First-principles data

[LDA] D019 AlLa₃: density of states within about 0.2 eV of the Fermi level = 1.208 states/eV per atom
[r²SCAN+D3(BJ)-ATM] Na2GeMoN4 [I-4]: lowest optical phonon at the zone centre (negative if imaginary) = 132.9 cm⁻¹, mean electronic relative permittivity = 5.220, long-wavelength refractive index (mean over directions) = 2.285, birefringence (extraordinary less ordinary index) = 0.024
[r²SCAN] SeTe₃Zr₄ [I4mm]: energy of formation = -1.09 eV/atom
[PET-OMAD-S (machine-learned potential)] tin sulfide (Sn₄S₅) [I4/m], under biaxial strain of +1.2% in the (110) plane: energy relative to the unstrained cell = 1.869 meV/atom, mean in-plane stress, positive in tension = 1.013 GPa
[r²SCAN] Cd₄SeTe₃ [P4̄m2]: lowest optical phonon at the zone centre (negative if imaginary) = 32.64 cm⁻¹, mean lattice thermal conductivity at 300 K = 4.616 W/(m K), lattice thermal conductivity across the c axis at 300 K = 4.685 W/(m K), lattice thermal conductivity along the c axis at 300 K = 4.477 W/(m K), mean lattice thermal conductivity at 300 K with a single isotope of each element = 4.682 W/(m K)
[r²SCAN] sodium copper carbide (NaCuC₂) [P4/mmm]: volume = 17.0 Å³/atom
[r²SCAN+D3(BJ)-ATM] indium aluminum gallium phosphide (In₂Al₃GaP₆) [P1] (remark: doubtful: it includes the strain energy of another functional's geometry): energy of formation = -0.57 eV/atom
[PBEsol] indium aluminum arsenide (In₂Al₃As₅) [I4̄m2] (remark: doubtful): static permittivity = 13.8
[WC] GeO₆Y₂Zn [R3̄]: calculated band gap = 3.71 eV
[PBEsol] potassium sodium telluride (K₃NaTe₂) [P4̄m2]: mean electron mass = 0.27 m_e
[GFN1-xTB (tight binding)] Ge₇Si₃Sn₂ [P3m1] (remark: without LO-TO splitting): top optical phonon = 426 cm-1
[MS2] CdGe₂P₄Pb [I4̄]: calculated band gap = 0.00 eV